When RaMg2As2O8 (space group R-3, no. 148) is calculated with DD-r2SCANH with spin-orbit coupling, the bandgap difference (lowest direct − fundamental, DD-r2SCANH) is 0.00 eV.
We ran r2SCAN meta-GGA on the (100) surface of LaLuP2O8 (space group I-4m2, no. 119) and found that its E_vac − E_VBM is 7.31 eV.
When Co2Fe (space group P4/mmm, no. 123) is calculated with r2SCAN, for the best-conducting or the mean polarisation (remark: above a zero of ε1 at 2.16 eV that is too damped to count), the ħω_p of the lowest plasmon (most conductive polarisation or polarisation average) is 15.71 eV.
We ran r2SCAN meta-GGA on CsSb2S4 (space group P-1, no. 2) and found that its high-frequency dielectric constant ε∞ (r2SCAN) is 6.93.
We ran r2SCAN, with independent particles on Zr6Cu16Al7 (space group Fm-3m) and found that its optical constant k of the film at 365 nm is 2.16 and its thin-film refractive index (n) at λ = 365 nm is 2.24.
We ran r2SCAN+rVV10 on Ge2Te3 (space group R-3m) (temperature: 300) and found that its four-phonon (4ph) share of scattering among the phonons responsible for heat transport at room temperature from the Peierls–Boltzmann equation in r2SCAN is 8.0 % and its phonon mean free path at 50% cumulative lattice thermal conductivity at room temperature (BTE, r2SCAN) is 10.8 nm.
We ran r2SCAN meta-GGA on VLi2F6 (space group P42/mnm, no. 136) and found that its density ρ is 3.20 g cm⁻³, its formation energy with respect to competing phases is -36 meV atom⁻¹ and its energy of cohesion is 4.66 eV atom⁻¹.
We ran r2SCAN+rVV10 on Cs2WO4 (cesium tungstate) (space group Pnma, no. 62) and found that its G-modulus is 10 GPa and its tensile modulus is 27 GPa.